gallium nitride, Nb incorporated on the Ga sublattice (Nb$_{\mathrm{Ga}}$), charge +1, spin 1/2, about C1 symmetry, nucleus: Nb with 4 N at 1.98 to 2.05 Å, part of the defect and with the most spin by PBEsol on HSE06 geometries (remark: transition-metal guests' couplings missed their lab check; much of the isotropic part may be the PAW potential's error; the PAW potential put a test molecule's isotropic part far off; the orbital term is left out, and may be large) -> isotropic ⁹³Nb hyperfine coupling a -91.0 MHz